We ran DFT (PBE) on Al9Cr2Sr (P6/mmm, #191) and found that its cell volume per atom is 18.4 Å^3/atom.

We ran r2SCAN meta-GGA on Sc3GaO6 (R3, #146) (+2% isotropic strain within the (0001) plane) and found that its cell volume per atom is 11.5 Å^3/atom.